First-principles data

cubic Laves phase Fe2Lu | vdW-DF2 | formation energy from the elements: -0.2 eV atom⁻¹
Ni5Pr (space group No. 191) | revTPSS | formation energy from the elements: -0.2 eV atom⁻¹; vs observed: formation enthalpy = -161 kJ/mol (298 K, uses interpolated dissolution enthalpy for Pr, aluminium solution calorimetry)
chalcopyrite ZnSnAs2 (space group I-42d) | PBEsol | formation energy from the elements: -0.1 eV atom⁻¹; vs observed: formation enthalpy = -58.6 kJ/mol
BaV2O6·H2O (space group No. 19) | HSEsol | formation energy from the elements: -2.3 eV atom⁻¹